Calculated properties

Within r2SCAN ΔSCF on r2SCAN+rVV10 geometries, a surface Zr atom (bonded to 6 O, and to S of the adsorbate; 1.1 Å below the adsorbate-free surface's top heavy atom) beside intact adsorbed EtSH on bare monoclinic ZrO2(-111) (coverage 0.75 per nm²) (remark: its lab check passed, but had no case like this; less sure for a transition metal in a compound) is found to have a Zr 3d5/2 chemical shift referenced to the substrate's own Zr 3d5/2 line of 0.09 eV, a Zr 3d5/2 initial-state shift vs. the substrate line of 0.13 eV and a Zr 3d5/2 final-state shift vs. the substrate line of -0.04 eV.